Simulation summary

trigonal ordered HgS0.5Se0.5 (space group P3m1, trigonal) was studied in PBEsol, where its VRH shear modulus G equals 14.54 GPa, its Hill-averaged Young's modulus equals 40.06 GPa, its elastic modulus C11 equals 75.16 GPa, its elastic modulus C12 equals 47.72 GPa, its elastic modulus C13 equals 39.64 GPa and its elastic modulus C33 equals 87.92 GPa.
Within PET-MAD-S 1.6 (machine-learned potential), hexagonal Zn2ScTe3H (space group P-6m2, hexagonal) is found to have a VRH shear modulus G of 23.11 GPa, a Hill-averaged Young's modulus of 61.78 GPa, an elastic modulus C11 of 93.62 GPa, an elastic modulus C12 of 49.13 GPa, an elastic modulus C13 of 39.94 GPa and an elastic modulus C33 of 125.5 GPa.
Within PET-OMat-S (machine-learned potential), tetragonal Ni3Co3FeHf (space group P4mm, tetragonal) is found to have a VRH shear modulus G of 79.06 GPa, a Hill-averaged Young's modulus of 205.8 GPa, an elastic modulus C11 of 243.1 GPa, an elastic modulus C12 of 130.5 GPa, an elastic modulus C13 of 145.6 GPa and an elastic modulus C33 of 228.4 GPa.
Within PBEsol, rhombohedral LuSc2LaO6 (space group R3, rhombohedral) is found to have a VRH shear modulus G of 72.48 GPa, a Hill-averaged Young's modulus of 187.4 GPa, an elastic modulus C11 of 292.6 GPa, an elastic modulus C12 of 139.2 GPa and an elastic modulus C13 of 91.73 GPa.